DFT results

## Zn5MgS6 (#156)
DD-r2SCANH results
computed energy gap: 4.13 eV

## Rb2CaCl2I2 (I4/mmm), at 3 GPa
LMBJ results
computed energy gap: 5.13 eV